DFT results

At the HSE level, Li2PbTeO6 (R3) shows a calculated smallest valence-to-conduction band separation at the same k-point of 3.39 eV.

According to HSE, BaSrO<sub>2</sub> (#123) has a calculated smallest valence-to-conduction band separation at the same k-point of 3.61 eV and a calculated band gap with SOC of 3.47 eV.

At the HSE level, MoN2H2 (R3m) shows a calculated smallest valence-to-conduction band separation at the same k-point of 2.44 eV.

According to HSE, YbMg<sub>2</sub>N<sub>2</sub> (#164) has a calculated smallest valence-to-conduction band separation at the same k-point of 1.04 eV and a calculated band gap with SOC of 0.49 eV.